DFT results

DFT-r2SCAN run on tetragonal TaNb2Mo2Rh (I4mm, tetragonal) finished: lowest optical-branch frequency at the BZ center (negative for an imaginary mode) = 70.58 cm-1
rVV10 run on orthorhombic V2SnWS8 (Pmm2, orthorhombic) finished: lowest optical-branch frequency at the BZ center (negative for an imaginary mode) = 27.40 cm-1
DFT-HSE06 run on rhombohedral Lu6TeO12 (R-3, rhombohedral), lattice parameters set to Y6TeO12 values finished: lowest optical-branch frequency at the BZ center (negative for an imaginary mode) = 79.03 cm-1
PET-OMat-S (machine-learned potential) run on tetragonal CdZnPb2As4 (I-4, tetragonal) finished: lowest optical-branch frequency at the BZ center (negative for an imaginary mode) = 41.76 cm-1
HISS run on Zr3TaC (Pm-3m) finished: lowest optical-branch frequency at the BZ center (negative for an imaginary mode) = 99.89 cm-1
DFT-PBEsol run on stannite Cu2CdSnTe4, [100] axis strained uniaxially by +2.25% finished: lowest optical-branch frequency at the BZ center (negative for an imaginary mode) = 41.55 cm-1
PET-OMAD-S (machine-learned potential) run on Mo3AlGa2Sb3 (Fmm2), -2.4% biaxial strain in the (100) plane finished: lowest optical-branch frequency at the BZ center (negative for an imaginary mode) = 104.7 cm-1
Stillinger-Weber (force field) run on monoclinic Cd3Zn3S2Te4 (Cm, monoclinic), under biaxial strain of +0.5% in the (001) plane finished: lowest optical-branch frequency at the BZ center (negative for an imaginary mode) = 51.03 cm-1
SG4 run on rhombohedral GaAl3P2Bi2 (R3m, rhombohedral), +1.5% biaxial strain parallel to (0001), zero out-of-plane strain finished: lowest optical-branch frequency at the BZ center (negative for an imaginary mode) = 24.45 cm-1
DFT-PBEsol run on CuBiS2 (I-42d) finished: lowest optical-branch frequency at the BZ center (negative for an imaginary mode) = -26.95 cm-1
PET-MAD-S 1.6 (machine-learned potential) run on Mg6SiAl (P4/mmm) finished: lowest optical-branch frequency at the BZ center (negative for an imaginary mode) = 134.6 cm-1
PET-MAD-S 1.6 (machine-learned potential) run on tetragonal Ba2SrSc (P4mm, tetragonal) finished: lowest optical-branch frequency at the BZ center (negative for an imaginary mode) = 49.28 cm-1
DFT-HSE06 run on monoclinic ZnTeO4 (P2/c, monoclinic), at 8 GPa finished: lowest optical-branch frequency at the BZ center (negative for an imaginary mode) = 131.0 cm-1
DFT-r2SCAN run on TiCuZnSn (Pmmm) finished: lowest optical-branch frequency at the BZ center (negative for an imaginary mode) = 82.56 cm-1
DFT-PBEsol run on rhombohedral Ga4AlAs3Sb2 (R3m, rhombohedral) finished: lowest optical-branch frequency at the BZ center (negative for an imaginary mode) = 35.98 cm-1
DFT-PBEsol run on orthorhombic In3AsS2 (Immm, orthorhombic) finished: lowest optical-branch frequency at the BZ center (negative for an imaginary mode) = 58.74 cm-1